First-principles data

We ran PBEsol on HSE06 geometries on Ca on Hf's site next to Nb on Hf's site in monoclinic HfO2 (P21/c) (charge -2, spin 1/2, about C1 symmetry, nucleus: Hf with 7 O at 2.06 to 2.26 Å, 3.44 Å from the atom with the most spin) (remark: hardly checked against measurements for such a metal; the isotropic part lacks core polarization) and found that its ¹⁷⁷Hf isotropic hyperfine parameter a_iso is 12.3 MHz and its ¹⁷⁷Hf anisotropic hyperfine parameter b (A∥ = a + 2b) is -0.23 MHz.

We ran r2SCAN on HSE06 geometries on a substitutional Be impurity at the Ga site paired with a substitutional Sn impurity at the Ga site in β-Ga2O3 (C2/m) (charge +1, spin 1/2, on the Ga site with 4 O at a mean 1.84 Å and the Ga site with 6 O at a mean 2.00 Å, about Cs symmetry, nucleus: Be with 3 O at 1.59 to 1.67 Å, part of the defect, 1.95 Å from the atom with the most spin) and found that its A_iso(⁹Be) is 2.87 MHz, its ⁹Be anisotropic hyperfine parameter b (A∥ = a + 2b) is -0.92 MHz, its quadrupole interaction constant eQV_zz/h for ⁹Be is 1.13 MHz and its spin-up minus spin-down electron count in the atom's Voronoi cell is -0.008 electrons.

When a Zn atom (bonded to 4 O; 3.87 Å from the defect) (the higher in coupling of 2 such) at interstitial H (charge +1; as a hydroxyl; nearest metals Zn at 2.4 Å, Zn at 2.4 Å, Zn at 2.6 Å, Zn at 2.6 Å and In at 2.7 Å) in amorphous In-Zn-O with In:Zn = 1:5 is calculated with r2SCAN (remark: such values missed their lab check; a learned potential made the glass), the C_Q (e²qQ/h) of ⁶⁷Zn is 27.2 MHz and the electric field gradient asymmetry parameter is 0.42.

When Ag on Ga's site in zinc-blende GaAs (F-43m) (charge -1, spin 1/2, about C1 symmetry, nucleus: As with 4 Ga at 2.45 to 2.47 Å, 3.95 Å from the atom with the most spin) is calculated with PBEsol on HSE06 geometries (remark: sensitive to the k-mesh; the isotropic part lacks core polarization; in a test radical the isotropic part was over 25% off the all-electron value), the ⁷⁵As isotropic hyperfine coupling constant a_iso is 17.3 MHz and the ⁷⁵As anisotropic hyperfine constant b (A∥ = a + 2b) is 14.0 MHz.

We ran transition-state theory on r2SCAN+rVV10 on the reaction Ge-Se + HCl → Ge-Cl + H-Se of one molecule with one Ge-Se bond in vitreous GeSe (at one 2.4 Å bond picked as typical, with the attacked Ge bonded to 2 Se and 2 Ge, and the leaving Se to 2 Ge at an angle of 96° to the bond) (remark: not checked against measurements; a learned potential made the glass; other bonds change too; the highest of 2 saddles; rough, as the saddle's unstable mode wasn't resolved; the attacked bond doesn't fully break; no tunnelling or back reaction) and found that its log10 of the pre-exponential factor in s⁻¹ at 900 °C, including the zero-point contribution is 12.9.

When an O atom (neighbours Zn at 1.99 Å (which has 4 O), Zn at 2.01 Å (4 O), Zn at 2.05 Å (4 O), In at 2.17 Å (5 O); 2.59 Å from the defect) at an O vacancy (charge +2; the missing O was bonded to 1 In and 3 Zn; nearest metals Zn at 1.9 Å, Zn at 2.3 Å, In at 2.3 Å, Zn at 2.6 Å and Zn at 2.9 Å) in amorphous In-Zn-O with In:Zn = 1:2 is calculated with HSE06 ΔSCF on r2SCAN geometries (remark: not checked against measurements; a learned potential made the glass; without the cell's charged background, about 0.2 eV higher per unit of positive charge), the O 1s binding energy relative to the average for oxygen in the defect-free film is 0.62 eV.

We ran r2SCAN+rVV10 on the band of the symmetric Hf-O stretch of O bonded to Hf and three Zn (mixed with the Zn-O stretch of O bonded to Hf and three Zn; one mode per cell) at the reacting site after the step HfCl4 → HfCl3* + Cl* on clean wurtzite ZnO(10-10) (1.3 nm² cell) (remark: such values missed their lab check in r2SCAN+rVV10; the product may have lower forms) and found that its harmonic vibrational wavenumber ν̃ is 632 cm⁻¹.

When gaseous RhCp(CO)(thf) (name: carbonyl(cyclopentadienyl)(tetrahydrofuran)rhodium) is calculated with G0W0@ωB97X-D3(BJ)//ωB97X-D3(BJ) (remark: not checked against measurements), the BE of occupied level 19 (levels counted from the highest, degeneracies grouped) is 17.6 eV, the BE of occupied level 20 (levels counted from the highest, degeneracies grouped) is 17.6 eV, the BE of occupied level 21 (levels counted from the highest, degeneracies grouped) is 17.7 eV, the BE of occupied level 22 (levels counted from the highest, degeneracies grouped) is 20.2 eV, the BE of occupied level 23 (levels counted from the highest, degeneracies grouped) is 20.6 eV and the BE of occupied level 24 (levels counted from the highest, degeneracies grouped) is 22.1 eV.